{"formula": "Ir (iridium)", "sg": "Fm3̄m", "case": "substitutional-interstitial Ti-H pair (Ti on the Ir site), supercell with 108 lattice sites", "xc": "PBEsol on rescaled r2SCAN geometries", "remark": "not checked against measurements; only an order of magnitude, with no vibrational entropy", "log10 of the equilibrium pairing constant (the pairs' concentration over the product of the lone atoms', all per host atom, in dilute solution at 100 °C)": 3.0, "log10 of the equilibrium pairing constant (the pairs' concentration over the product of the lone atoms', all per host atom, in dilute solution at 400 °C)": 2.2}
{"formula": "Co (cobalt metal)", "sg": "Fm3̄m", "case": "substitutional-interstitial Cu-O pair (Cu on the Co site), supercell with 108 lattice sites", "xc": "PBEsol on rescaled r2SCAN geometries", "remark": "not checked against measurements; only an order of magnitude, with no vibrational entropy", "log10 of the equilibrium pairing constant (the pairs' concentration over the product of the lone atoms', all per host atom, in dilute solution at 100 °C)": 1.8, "log10 of the equilibrium pairing constant (the pairs' concentration over the product of the lone atoms', all per host atom, in dilute solution at 400 °C)": 1.4}
{"formula": "Ru (ruthenium metal)", "sg": "P6₃/mmc", "case": "substitutional-interstitial Mo-H pair (Mo on the Ru site), supercell with 96 lattice sites", "xc": "RPBE on rescaled r2SCAN geometries", "remark": "not checked against measurements; only an order of magnitude, with no vibrational entropy", "log10 of the equilibrium pairing constant (the pairs' concentration over the product of the lone atoms', all per host atom, in dilute solution at 100 °C)": 1.7, "log10 of the equilibrium pairing constant (the pairs' concentration over the product of the lone atoms', all per host atom, in dilute solution at 400 °C)": 1.5}
{"formula": "Cu (copper)", "sg": "Fm3̄m", "case": "substitutional-interstitial Ir-H pair (Ir on the Cu site), supercell with 108 lattice sites", "xc": "PBEsol on rescaled r2SCAN geometries", "remark": "not checked against measurements; only an order of magnitude, with no vibrational entropy", "log10 of the equilibrium pairing constant (the pairs' concentration over the product of the lone atoms', all per host atom, in dilute solution at 100 °C)": 2.6, "log10 of the equilibrium pairing constant (the pairs' concentration over the product of the lone atoms', all per host atom, in dilute solution at 400 °C)": 2.0}
{"formula": "Al (aluminium)", "sg": "Fm3̄m", "case": "Cu_Al–F_Al pair (with F off-center), supercell with 108 lattice sites", "xc": "PBEsol on rescaled r2SCAN geometries", "remark": "not checked against measurements; may include binding to the vacancy beside F; may not be converged with the k-mesh; only an order of magnitude, with no vibrational entropy", "log10 of the equilibrium pairing constant (the pairs' concentration over the product of the lone atoms', all per host atom, in dilute solution at 100 °C)": 1.8, "log10 of the equilibrium pairing constant (the pairs' concentration over the product of the lone atoms', all per host atom, in dilute solution at 400 °C)": 1.6}
{"formula": "Mo (molybdenum)", "sg": "Im3̄m", "case": "substitutional-interstitial Mn-N pair (Mn on the Mo site), supercell with 108 lattice sites", "xc": "PBEsol on rescaled r2SCAN geometries", "remark": "not checked against measurements; the functionals find different magnetic states; the interaction reaches far, so further shells and periodic images may matter; only an order of magnitude, with no vibrational entropy", "log10 of the equilibrium pairing constant (the pairs' concentration over the product of the lone atoms', all per host atom, in dilute solution at 100 °C)": 13.5, "log10 of the equilibrium pairing constant (the pairs' concentration over the product of the lone atoms', all per host atom, in dilute solution at 400 °C)": 7.6}
{"formula": "RuAl", "sg": "Pm-3m", "case": "F-O pair (F off-centre on a vacant Ru site and interstitial O), CsCl type structure, 108-site supercell", "xc": "RPBE on rescaled r2SCAN geometries", "remark": "not checked against measurements; may include binding to the vacancy beside F; only an order of magnitude, with no vibrational entropy", "log10 of the equilibrium pairing constant (the pairs' concentration over the product of the lone atoms', all per host atom, in dilute solution at 100 °C)": 16.8, "log10 of the equilibrium pairing constant (the pairs' concentration over the product of the lone atoms', all per host atom, in dilute solution at 400 °C)": 9.6}